At the r2SCAN with HSE06 band edges level, FeB4 on 4H-SiC(000-1) (remark: this method failed its lab check) shows an n-type SBH of 1.01 eV and a p-type SBH of 2.12 eV.

According to r²SCAN, the a-Zr₀.₆Nd₀.₄O₁.₈/GaN heterojunction (remark: a learned potential made the glass) has a mass density of the insulator of 5.872 g/cm^3 and an insulator's high-frequency relative permittivity ε∞ of 4.274.

According to HSE06+SOC, Si₀.₅₉₃₇₅Ge₀.₄₀₆₂₅/Ge, (001) orientation, at the in-plane lattice constant of Si has a conduction-band offset (Ge minus Si₀.₅₉₃₇₅Ge₀.₄₀₆₂₅) of 0.255 eV, a valence-band offset (Si₀.₅₉₃₇₅Ge₀.₄₀₆₂₅ minus Ge) of -0.631 eV, a computed Eg(Si₀.₅₉₃₇₅Ge₀.₄₀₆₂₅) of 0.831 eV and a computed Eg(Ge) of 0.455 eV.

According to r2SCAN+rVV10 with HSE06 band edges, a CdS(110) (F4̄3m)/InAs(110) (F4̄3m) stack (remark: this method missed its lab check) has a conduction-band offset (CdS minus InAs) of 0.51 eV.

According to r2SCAN+rVV10, the BaSe(100) (Fm3̄m)/Ba₃GeO(010) (Pnma) interface has an interfacial work of separation of 0.52 J/m2, a shortest nearest-neighbour distance across the interface of 2.52 Å and a potential step due to the interface dipole of 0.23 eV.

According to r2SCAN+rVV10, the Ni₃Si(100) (Pm3̄m)/LiNbO₃(112̄0) (R3c) interface (remark: this method failed a lab check: work of separation) has an interfacial work of separation of 1.95 J/m2.

At the HSE06+SOC level, In₀.₆₂₅Al₀.₃₇₅P/In₀.₁₂₅Al₀.₈₇₅As, (001) orientation, at the in-plane lattice constant of GaAs shows a conduction-band offset (In₀.₁₂₅Al₀.₈₇₅As minus In₀.₆₂₅Al₀.₃₇₅P) of -0.097 eV, a valence-band offset (In₀.₆₂₅Al₀.₃₇₅P minus In₀.₁₂₅Al₀.₈₇₅As) of -0.220 eV, a computed Eg(In₀.₆₂₅Al₀.₃₇₅P) of 2.185 eV and a computed Eg(In₀.₁₂₅Al₀.₈₇₅As) of 1.869 eV.

At the r²SCAN level, a ScSi/Si(111) stack, with segregated Er shows a specific interfacial energy of 0.34 J/m2.

At the HSE06+SOC level, In₀.₀₆₂₅Ga₀.₉₃₇₅P/Al₀.₆₈₇₅Ga₀.₃₁₂₅P, (110) orientation, at the in-plane lattice constant of AlP shows a conduction-band offset (Al₀.₆₈₇₅Ga₀.₃₁₂₅P minus In₀.₀₆₂₅Ga₀.₉₃₇₅P) of -0.400 eV, a valence-band offset (In₀.₀₆₂₅Ga₀.₉₃₇₅P minus Al₀.₆₈₇₅Ga₀.₃₁₂₅P) of 0.428 eV, a computed Eg(In₀.₀₆₂₅Ga₀.₉₃₇₅P) of 2.205 eV and a computed Eg(Al₀.₆₈₇₅Ga₀.₃₁₂₅P) of 2.233 eV.

At the r2SCAN with HSE06 band edges level, an ErZn₁₂/α-Ga₂O₃(0001) stack (remark: this method failed its lab check; 4f levels left out) shows an n-type SBH of 0.08 eV and a p-type SBH of 4.54 eV.

According to r2SCAN+rVV10 with HSE06 band edges, TiAl(101) on SrF2(111) (fluorite structure) has an n-type SBH of 2.86 eV.

At the r2SCAN+rVV10 level, the Ti₂AlN(0001) (P6₃/mmc)/GaAsO₄(011̄2) (P3₁21) interface (remark: this method failed a lab check: work of separation) shows an interfacial work of separation of 5.44 J/m2.

According to r2SCAN+rVV10, the Cu₃Au(111) (Pm3̄m)/MnPS₃(001) (C2/m) interface (remark: this method failed a lab check: work of separation) has an interfacial work of separation of 0.59 J/m2.

According to r²SCAN, Si substituting for Al, Ga or In at the In₀.₅Al₀.₅As/In₀.₅Ga₀.₅As(001) interface (1.44 × 10¹⁴ atoms per square centimeter) has a solute energy relative to the main interface site (substituted for In, second atomic layer on the In₀.₅Ga₀.₅As side) of 0.02 eV, an energy for Al-site substitution in the In₀.₅Al₀.₅As interior with respect to the main interfacial site of 0.30 eV and an energy for In-site substitution in the In₀.₅Al₀.₅As interior with respect to the main interfacial site of 0.23 eV.

At the r2SCAN with HSE06 band edges level, CaGa in contact with a-SiO₂ (remark: a learned potential made the glass; doubtful) shows a p-type SBH of 6.203 eV.

At the r2SCAN+rVV10 level, the ErMg(100) (Pm3̄m)/AlGaN₂(100) (Pmc2₁) [wurtzite (11-20)] interface (remark: this method failed a lab check: work of separation) shows an interfacial work of separation of 3.79 J/m2.

According to r2SCAN+rVV10, the Ru(0001)–NaF(110) interface (remark: this method failed a lab check: a work of adhesion's change between two substrates) has an interfacial work of separation of 0.60 J/m2, a work of adhesion (limited to the metal's work of cohesion) of 0.60 J/m2 and a Young–Dupré contact angle of 144 °.

According to r2SCAN+rVV10, Pm-3m SrZrO3(100) on Fm-3m MgO(100) has an interfacial work of separation of 1.98 J/m2, a shortest nearest-neighbour distance across the interface of 2.19 Å and a potential step due to the interface dipole of -0.44 eV.

At the r2SCAN+rVV10 level, Pd(111) on HfO2(001) (tetragonal zirconia structure) shows a film–substrate separation of 2.01 Å.

According to r2SCAN+rVV10, the Fe₃Si(110) (Fm3̄m)/AlAs(110) (F4̄3m) interface has a shortest nearest-neighbour distance across the interface of 2.40 Å and a potential step due to the interface dipole of 0.56 eV.

At the r2SCAN with HSE06 band edges level, a BePd/4H-SiC(0001) stack (remark: this method failed its lab check) shows an n-type SBH of 1.64 eV and a p-type SBH of 1.49 eV.

At the r2SCAN+rVV10 level, the C(0001) (P6₃/mmc)/LaGa₂(0001) (P6/mmm) interface shows an interfacial work of separation of 1.90 J/m2, a shortest nearest-neighbour distance across the interface of 2.83 Å and a Φ(C) − Φ(LaGa₂) of 0.91 eV.

According to r2SCAN+rVV10, the Al(001)–C54-type TiSi₂(111) interface has an interfacial work of separation of 2.06 J/m2, a work of adhesion (limited to the metal's work of cohesion) of 2.06 J/m2, a Young–Dupré contact angle of 44 ° and a film–substrate separation of 1.07 Å.

According to HSE, Sn in place of Si at the interface of Ti5Si3(10-11) on Si(001) (1.69×10¹⁴ per cm²) (remark: another sort of site lies lower; an idealized interface; the same calculation in r2SCAN failed its lab check) has a ΦBn of 0.16 eV and a valence-band Schottky barrier of 0.99 eV.

According to r2SCAN+rVV10, the Ir(001)–Ta₃N₅(110) interface has a film–substrate separation of 1.62 Å.

At the r2SCAN+rVV10 level, P63/mmc CuAlO2(10-10) on F-43m GaP(110) shows an interfacial work of separation of 0.75 J/m2, a shortest nearest-neighbour distance across the interface of 2.03 Å and a potential step due to the interface dipole of -0.44 eV.

According to r2SCAN with HSE06 band edges, a Zr₃Ga₂/Cd₂SeTe(001) stack (remark: this method failed its lab check) has an n-type SBH of -0.12 eV and a p-type SBH of 1.22 eV.

At the r2SCAN+rVV10 level, the Pt₃Sn(111)–WSi₂(001) interface (remark: this method failed its lab check) shows an interfacial work of separation of 3.48 J/m2, a work of adhesion (limited to the metal's work of cohesion) of 3.42 J/m2 and a Young–Dupré contact angle of 0 °.

According to r2SCAN+rVV10 with HSE06 band edges, the Rh(111)–anatase-type TiO₂(001) interface has an n-type SBH of 0.61 eV. Experimentally, Rh on TiO2 (rutile) has a Schottky barrier for electrons of 0 eV (n-type, in hydrogen atmosphere).

At the r2SCAN+rVV10 with HSE06 band edges level, TaB₂(101̄1) (P6/mmm) on a MgO(100) (Fm3̄m) substrate (remark: this method failed a lab check: a barrier's change between two metals on one substrate) shows an n-type SBH of 3.14 eV and a p-type SBH of 3.56 eV.

At the r²SCAN level, Cr₃Ru in contact with a-Al₂O₃ (remark: a learned potential made the glass) shows a work function of the separated electrode of 4.133 eV and a work per unit area to separate the interface without relaxation of 2.347 J/m2.

At the HSE level, an interstitial sodium impurity at the film-substrate interface of Si₀.₅Ge₀.₅ on Si(001) (1.69 × 10¹⁴ atoms per square centimeter) (remark: the alloy is an ordered stand-in) shows an interface segregation energy E_seg with respect to bulk Si of -0.21 eV, an E(solute at interface) − E(solute in bulk Si₀.₅Ge₀.₅) of 0.03 eV and a site energy inside Si₀.₅Ge₀.₅ with respect to that inside Si of -0.24 eV.